Compound & Case & Theory & Remark & Reaction enthalpy at 298 K [eV] \\
\hline
reaction MoOF4(g) + 3 CO(g) → Mo(s) + 2 CF2O(g) + CO2(g) & - & CCSD(T) with measured sublimation enthalpies & - & 0.29 \\
reaction Ru(acac)2(CO)2(g) → Ru(s) + Hacac(g) + 3 CH2CO(g) + CO(g) & Hacac: acetylacetone (enol), acac: acetylacetonate & ωB97M(2) with measured sublimation enthalpies & the same calculation in ωB97M-V missed its lab check & 5.00 \\
reaction Rh(CH2CHCH2)(CO)2(g) + 1/2 CH3OH(g) → Rh(s) + CH3CHCH2(g) + 1/2 HCHO(g) + 2 CO(g) & - & CCSD(T) with measured sublimation enthalpies & - & 0.42 \\
reaction Mo(PF3)6(g) + 2 SiH3CH3(g) → MoSi2(s) + 6 PF3(g) + 2 H2(g) + 2 CH4(g), per Mo(PF3)6 consumed & - & ωB97M(2) with measured sublimation enthalpies and rev-vdW-DF2's formation energy of the solid & the same calculation in ωB97M-V missed its lab check & 0.83 \\
the reaction Ir(EtCp)(chd)(g) + 35/2 H2(g) → Ir(s) + 13 CH4(g) & chd: 1,3-cyclohexadiene & ωB97M(2) with measured sublimation enthalpies & the same calculation in ωB97M-V missed its lab check & -11.86 \\
reaction TiBr4(g) + Si2Cl6(g) + 5 H2(g) → TiSi2(s) + 4 HBr(g) + 6 HCl(g) & - & CCSD(T) with measured sublimation enthalpies and rev-vdW-DF2's formation energy of the solid & - & 6.71 \\